Computed values

triclinic silver aluminum sulfide AgAl3S5 (P1) (wavelength: 2090) was studied in crystal optics for second-harmonic generation (r2SCAN+rVV10's bands, shifted to HSE06's gap), where its walk-off angle along the optimal phase-matching direction at 2090 nm equals 0.6 degrees, its birefringence value (Δn) at λ = 2090 nm equals 0.029 and its shortest phase-matched second-harmonic wavelength equals 836 nm.